r2SCAN+rVV10 run on Al adatom on free-standing DV-graphene, at its energetically most favourable site finished: distance from the sheet's mid-plane = 0.01 Å, Bader charge of Al = 2.37 e, shortest Al-C distance = 1.95 Å
r2SCAN+rVV10 run on a single Mo adatom on bare α-MoO3(010), unreacted with the surface (remark: this method missed its lab check) finished: binding energy against the free atom (positive if bound) = 4.82 eV
HISS run on beta-Si3N4 (P63/m), Os on Si's site, net spin 1 μB at charge -3 and 2 μB at charge -4 (remark: one charge is never the lowest (negative U); the spin is unsure; an unsure charge correction; such values missed their lab check) finished: relaxation energy (charge -3, from the geometry of charge -4) = 1.23 eV, Huang Rhys factor (charge -3, from the geometry of charge -4) = 27, effective phonon energy (charge -3, along the -3/-4 configuration coordinate) = 40 meV, relaxation energy (charge -4, from the geometry of charge -3) = 1.16 eV, Huang Rhys factor (charge -4, from the geometry of charge -3) = 30, effective phonon energy (charge -4, along the -3/-4 configuration coordinate) = 33 meV
r2SCAN+rVV10 run on alpha-Sb2Te3, Mo-for-Sb substitution (Mo_{Sb}) (remark: the spin is unsure) finished: unpaired electrons (charge 0) = 3, local moment on the Mo atom (charge 0, in its PAW sphere) = 2.43 μB
PBE0-D3(BJ) run on the gas-phase reaction Si2H6 + HF → SiH2(SiH3)F + H2 (remark: not checked against measurements; the barrier from the reactants' complex may be much higher) finished: activation enthalpy at 298 K (one step, from separated reactants) = 123.9 kJ/mol, activation entropy at 298 K and 1 bar (one step, from separated reactants) = -117 J/(mol K)
HSE06 hybrid DFT run on substitutional W on an In site with added H near the amorphous HfO2/amorphous In3GaZn2O8 interface, d_int = 1.3 Å (in a-In3GaZn2O8, from interface #1) (remark: one site in one model; one charge is only metastable; the glass itself may hold the carrier; includes a wider rearrangement of the stack; this method missed its lab check) finished: transition level above valence band of amorphous In3GaZn2O8 (+2/+1) = 2.37 eV
HSE06 hybrid DFT run on baddeleyite (ZrO2), Sb-for-Zr substitution (Sb_{Zr}), charge 0, spin 1/2, about C1 symmetry, nucleus: O with 1 Sb at 2.04 Å and 2 Zr at 2.09 to 2.17 Å, 2.04 Å from the atom with the most spin (remark: this charge is never the stable one) finished: net p spin on the atom (in its PAW sphere) = 0.073 electrons
r2SCAN+rVV10 run on In(CH3)3/MgO(100) (clean surface), adsorbed without dissociation, 0.71/nm² finished: deformation energy of the surface = 0.18 eV, deformation energy of the adsorbate = 0.21 eV, interaction energy of the deformed adsorbate and surface = -1.70 eV, nonlocal dispersion term of the adsorption energy = -0.40 eV